Formula; Symmetry; Theory; Bulk modulus B [GPa]
cubic NbRe; Fd-3m; r2SCAN meta-GGA; 280
hexagonal AlBBaO4; P6_3; r2SCAN meta-GGA; 119